{"formula": "isolated Ne⁰–W⁰ atom pair", "case": "lowest-energy state found, with respect to the isolated atoms", "xc": "scalar-relativistic ωB97M-V", "remark": "not checked against measurements; lacks spin-orbit coupling, which matters here", "E_int at R = 2.4 Å [eV]": 0.466, "E_int at R = 2.6 Å [eV]": 0.291, "E_int at R = 2.8 Å [eV]": 0.178, "E_int at R = 3 Å [eV]": 0.110}
{"formula": "layered hexagonal phase of GaN containing zinc at 16.7% and titanium at 16.7% of the cation sites, constrained to stay flat", "case": "zero stress, one Ga32Zn8Ti8N48 special quasirandom structure (SQS)", "xc": "PBEsol", "remark": "not checked against measurements", "a-axis lattice parameter [Å]": 3.346, "cell parameter c [Å]": 4.621}
{"formula": "amorphous InGaZnO4 of low density (5.24 g/cm³)", "case": "O atom (bonded to 2 Ga and 1 Zn; 3.35 Å from the defect) at an O vacancy holding one H (charge +1; as H on metal; the missing O was bonded to 2 In and 1 Zn; nearest metals In at 2.0 Å, In at 2.1 Å, Zn at 2.2 Å, Zn at 3.1 Å and Ga at 3.2 Å)", "xc": "LAK on r2SCAN geometries", "remark": "such values missed their lab check; a learned potential made the glass", "¹⁷O C_Q [MHz]": 4.49}
{"formula": "initially bare Si(100), with buckled dimers (p(2×2)), then modified (added Cl: 5.1 per nm²)", "case": "recoil ejection of Cl from the surface, kick along the outward normal to the Cl atom, which has 1 Cl-Si bond to the surface and is outermost, 1.18 nm² cell at 0 K", "xc": "r2SCAN", "remark": "this method missed its lab check on differences between elements' cohesive energies", "energy cost of removing a neutral chlorine atom with all atomic positions fixed [eV]": 4.07}
{"formula": "sapphire (Al2O3)", "case": "point defect As_O, 0 charge state, S = 1/2, symmetry close to C2", "xc": "r2SCAN on HSE06 geometries", "net unpaired spin on all aluminum atoms combined [electrons]": 0.11, "net unpaired spin on all arsenic atoms combined [electrons]": 0.59, "net unpaired spin on all oxygen atoms combined [electrons]": 0.30}
{"formula": "a-InGaZnO (In:Ga:Zn = 1:1:4)", "case": "H atom (neighbours Zn at 1.63 Å (which has 3 O), Zn at 1.98 Å (4 O); nearest O at 2.72 and 2.72 Å) at interstitial H (charge -1; as H on metal; nearest metals Zn at 1.6 Å, Zn at 2.0 Å, Zn at 2.5 Å, Zn at 2.7 Å and Zn at 3.1 Å)", "xc": "HSE06 on r2SCAN geometries", "remark": "such values missed their lab check, which had only other elements; a learned potential made the glass; usually not the lowest form at this charge", "²H quadrupole coupling constant C_Q [MHz]": 0.055, "η_Q": 0.31}
{"formula": "aqueous-phase scission of the silicon–nitrogen bond in Si(NH2)3-NHBH2 (a molecular model for SiBN) by H3PO4", "case": "plus 3 explicit H2O, etchant conc. 1 M, proceeding associatively on a path other than the lowest found", "xc": "ωB97M-V/C-PCM//B3LYP-D4", "remark": "this method missed its lab check; ωB97M-V's Si-N barriers are far below those from measured etch rates", "largest free energy barrier at 25 °C measured from the reactants or any preceding minimum [kJ mol⁻¹]": 119.0}
{"formula": "low-density amorphous SiO2 network", "case": "one HF molecule, at the transition state in the bottleneck of one simulation cell, within a ring of 11 Si and 11 O, centered 2.4 Å from the nearest atom of the unperturbed glass, shortest contact H···O 1.67 Å", "xc": "r2SCAN+rVV10", "remark": "the glass is a bond-switching model; one of the path's saddles is unconfirmed, so the barrier may be too low", "harmonic wavenumber ν̃ of the highest-frequency guest mode in a rigid glass matrix [1/cm]": 3630, "2nd highest harmonic normal-mode frequency of the gas species with the glass network fixed [1/cm]": 740, "3rd highest harmonic vibrational wavenumber of the guest in the rigid glass [1/cm]": 590, "4th highest harmonic vibrational wavenumber of the guest in the rigid glass [1/cm]": 230, "5th highest harmonic vibrational wavenumber of the guest in the rigid glass [1/cm]": 130}
{"formula": "adsorbed Al(C2H5)F on Al/Ir-terminated IrAl(110)", "xc": "optB88-vdW//rev-vdW-DF2", "remark": "the same calculation in rev-vdW-DF2 missed its lab check", "ΔE_form (ref. Al(s), CH4(g), HF(g), H2(g)) [eV]": -2.29}
{"formula": "isolated N⁰–Pt⁰ atom pair", "case": "lowest-energy state found, with respect to the isolated atoms", "xc": "scalar-relativistic CCSD(T)", "remark": "not checked against measurements; lacks spin-orbit coupling, which matters here", "E_int at R = 1.4 Å [eV]": -0.336, "E_int at R = 1.5 Å [eV]": -2.520}
{"formula": "La/P co-substituted HfO2 (monoclinic, P21/c) with cation fractions of 9.38% and 9.38%, respectively", "case": "zero stress, one Hf26La3P3O64 special quasirandom structure (SQS)", "xc": "PBEsol", "remark": "not checked against measurements", "ε_∞ (mean)": 4.72}
{"formula": "(010) surface of fluorinated β-Ga2O3, 11.6 F atoms/nm²", "case": "ligand transfer F* + Hhfac → hfac* + HF, which hands hfac to a top Ga atom (originally bonded to 3 F and 2 O), 1.37 nm² supercell", "xc": "ωB97M-V//r2SCAN+rVV10", "remark": "not checked against measurements; the surface is metastable, as it has a lower form", "E_ads of the reactant prior to reaction (more negative = stronger binding) [eV]": -1.43, "reaction energy from the separated reactants to the separated products [eV]": -0.56, "ΔE from separated reactants to adsorbed products, prior to desorption [eV]": -1.35, "desorption energy of the volatile product [eV]": 0.79, "reaction energy with the surface in its lowest-energy configuration found, separated reactants to separated products [eV]": -0.74}